Calculated properties

We ran HSE06 (partly with r²SCAN force constants) + T-matrix and Boltzmann transport on the point defect As_i in 3C-silicon carbide (charge +1, 2 unpaired electrons, no free-carrier scattering) (remark: the same calculation in r2SCAN missed its lab check on dopants that give free carriers; the defect's scattering is probably a little low; leaves out scattering by the defect's spin or reorientation; may not be converged in the phonon mesh; rough, as it's largely extrapolated to long waves; rough, as a distortion around the defect is nearly unstable) and found that its κL at room temperature with 1 × 10²¹ defects/cm³ is 47.1 W/mK.